Simulation summary

Within GGA-PBE, tetragonal K2BiSbO6 (P4/mmm) is found to have an atomic volume of 14.5 Å³/atom.
Within r2SCAN+rVV10, rhombohedral YCl (R-3m) is found to have a N(E) within ~0.2 eV of EF of 1.807 states/eV per atom and a mean Fermi speed of 0.964 10⁵ m/s.
Within GGA-PBE, the (001) surface of Al4SiO8 (C2/m) (22.3 Å film) is found to have an ionization potential of 6.50 eV.
A slab model of the (001) surface of NiFe (about 9 Å thick ({10-10} on the underlying hexagonal axes), with Ru for the outermost Fe) was studied in GGA-PBEsol, where its computed band gap equals 0.00 eV.